compound; system; functional; remark; result
aqueous conversion of [Sb(C6H4O2)(OH)(H2O)] (seesaw, singlet, ligand bound by 2 phenolic O) to [Sb(C6H4O2)(OH)] (trigonal pyramidal, singlet, ligand bound by 2 phenolic O); "balanced by liquid water; ligand, in any protonation state: catecholate"; ωB97M-V/SMD//B3LYP-D4 with no outer waters; not checked against measurements; standard Gibbs free energy change at 25 °C -4.5 kJ/mol
amorphous HfO2 with 6.7 OH per nm²; "reaction [C5H13O2Si]* + Ru(tmm)(CO)3 → [C5H13O2Si]Ru(tmm)(CO)2* + CO (Ru(tmm)(CO)3 = tricarbonyl(trimethylenemethane)ruthenium) at a full inhibitor layer of trimethoxy(propyl)silane (bound by Si(nPr)(OMe)3 + H* → SiC5H13O2* + CH4O; 2.5 per nm²), 1.19 nm² cell, gas at 10 Pa"; transition-state theory on r2SCAN+rVV10; "not checked against measurements; one patch of a glass that a learned potential made; with estimated vibrations"; "common logarithm of the net per-site reaction rate in s⁻¹ at 150 °C, competition from other reactions ignored -16.9; common logarithm of the net per-site reaction rate in s⁻¹ at 250 °C, competition from other reactions ignored -13.8; common logarithm of the net per-site reaction rate in s⁻¹ at 350 °C, competition from other reactions ignored -11.6"